In the lab, CoSi2 (Fm-3m) shows a Young's modulus of 160 GPa, a C11 of 225 GPa (single crystal, 298 K, ultrasonic), a C12 of 138 GPa (single crystal, 298 K, ultrasonic) and a C44 of 84 GPa (single crystal, 298 K, ultrasonic). PET-OMAD-S (machine-learned potential) predicts that fluorite-type CoSi₂ (Fm3̄m, No. 225) has a polycrystalline shear modulus in the Voigt-Reuss-Hill approximation of 83.91 GPa, a Young's modulus (Voigt–Reuss–Hill average) of 220.1 GPa, an elastic stiffness c11 of 278.6 GPa, an elastic stiffness c12 of 152.8 GPa, an elastic stiffness c44 of 101.8 GPa and a Poisson's ratio (Hill) of 0.312.
HISS gives VCdAg₂Te₄ (I4̄2m, No. 121) (-1.5% strain along [001], no Poisson relaxation) (remark: doubtful: it relaxed to a cell whose proportions differ from the given one's by over 8%) a calculated energy gap of 0.00 eV.
PET-OMAD-S (machine-learned potential) predicts that InCuNiHf (F4̄3m, No. 216) has a polycrystalline shear modulus in the Voigt-Reuss-Hill approximation of 54.78 GPa, a Young's modulus (Voigt–Reuss–Hill average) of 145.3 GPa, an elastic stiffness c11 of 182.8 GPa, an elastic stiffness c12 of 118.0 GPa, an elastic stiffness c44 of 77.91 GPa and a Poisson's ratio (Hill) of 0.327.
DD-RSH-CAM predicts that AlNaI₄ (I4̄, No. 82) (with the lattice vectors of CuAlI₄) has a calculated lowest direct bandgap of 5.810 eV.
r2SCAN gives Zr3Pd4Bi2As2 (I-42m) a direction-averaged hole mass m_h (harmonic mean) of 0.828 mₑ, a highest Gamma-point phonon wavenumber of the calculated cell of 226.7 cm^-1 and a mixing energy relative to Zr₃Pd₄As₄ and Zr₃Pd₄Bi₄ in the I4̄2m structure of 41.20 meV per atom.
HSE06 gives HgCd₂Mg₃Te₆ (P3m1, No. 156) (remark: without LO-TO splitting) a highest Γ-point phonon frequency of 275 cm^-1.
PBEsol predicts that InB₄PSbAs₃ (P1, No. 1) has a total (electronic + ionic) dielectric constant of 13.9.
HSE06 gives Ba2SrLa3Ca6 (I4mm) a DOS within ~0.4 eV of E_F of 1.166 states/eV per atom.